DFT results

1. HgBF<sub>4</sub> (P-6m2): r2SCAN ΔE<sub>f</sub> -2.48 eV atom⁻¹
2. Sr<sub>2</sub>Bi<sub>2</sub>O<sub>5</sub> (Pnma): r2SCAN ΔE<sub>f</sub> -2.13 eV atom⁻¹
3. K<sub>2</sub>ZrGe<sub>2</sub>O<sub>7</sub> (C2/c): r2SCAN calculated E<sub>g</sub> (direct) 4.84 eV
4. Tm<sub>4</sub>Rh<sub>3</sub>IrH<sub>6</sub> (Im-3m): r2SCAN ΔE<sub>f</sub> -0.73 eV atom⁻¹
5. La<sub>2</sub>Co<sub>3</sub>O<sub>2</sub>Se<sub>4</sub> (P-4m2), transition: Néel: r²SCAN fit to orders, mean field MFA antiferromagnetic transition temperature T_N by energy-mapping analysis 414 K
6. Li<sub>12</sub>O<sub>5</sub>(O<sub>2</sub>) (Pmmm): r2SCAN ΔE<sub>f</sub> -1.82 eV atom⁻¹
7. BaSrO2 (P63/mmc): r2SCAN V/N 18.8 Å3/atom
8. Ag<sub>2</sub>AlCrO<sub>4</sub> (R-3m): r2SCAN density 6.51 g/cc, formation energy ΔE<sub>cp</sub> relative to the most competing phases 6 meV atom⁻¹, atomisation energy per atom 4.94 eV atom⁻¹
9. CdZn3Te4 (P-43m): HSE06 ΔE<sub>f</sub> -0.60 eV atom⁻¹
10. TiCu2P2 (P-3m1): r2SCAN density 5.52 g/cc, formation energy ΔE<sub>cp</sub> relative to the most competing phases -5 meV atom⁻¹, atomisation energy per atom 4.45 eV atom⁻¹, D(E<sub>F</sub>) 0.18 per eV per atom
11. thallium tantalum selenide (I-43m): Slack's formula on PBEsol's elastic constants phonon thermal conductivity at T = 300 K (Slack model) 0.1 W/(m K)
12. Pr<sub>2</sub>(CN<sub>2</sub>)<sub>3</sub> (C2/m): r2SCAN V/N 14.5 Å3/atom
13. Bi2OCl2F2 (P-1): HSE06 calculated band gap 4.60 eV
14. LuAlO3 (Pnma): DD-RSH-CAM with spin-orbit coupling calculated energy by which the lowest direct gap exceeds the band gap with the DD-RSH-CAM functional 0.00 eV
15. CeTiSi (P4/nmm): PBE calculated band gap 0.00 eV
16. VMnBe<sub>4</sub> (F-43m): r2SCAN bulk modulus B 120 GPa
17. SnSiTe<sub>3</sub> (P-31m): r²SCAN+rVV10 net magnetic moment μ 0.00 Bohr magnetons per atom
18. LiPaF<sub>6</sub> (Fm-3m): r2SCAN net magnetic moment μ 0.00 Bohr magnetons per atom
19. Cs<sub>2</sub>NaInBi<sub>2</sub> (Ibam): PBE density 5.26 g/cc, atomisation energy per atom 2.07 eV atom⁻¹
20. ZrBBi (P-3m1): r²SCAN+rVV10 calculated band gap 0.00 eV
21. GdTa<sub>2</sub>Ge (Cmcm): r2SCAN density 11.89 g/cc, formation energy ΔE<sub>cp</sub> relative to the most competing phases 36 meV atom⁻¹, atomisation energy per atom 6.43 eV atom⁻¹, D(E<sub>F</sub>) 0.52 per eV per atom
22. CsMn<sub>4</sub>AsSe<sub>3</sub> (Amm2): r²SCAN+rVV10 maximum local magnetic moment 4.01 Bohr magnetons, saturation magnetization 0.00 T, energy by which FM order is favored over the best competing order -435 meV per magnetic atom
23. VRh2Al2 (P4mm): PBEsol, at 300 K with vibrations finite-temperature volume V at 300 K (DFT-PBEsol, vibrations included) 13.27 Å3/atom
24. MnO(SO<sub>4</sub>) (P4/n): r²SCAN+U net magnetic moment μ 0.00 Bohr magnetons per atom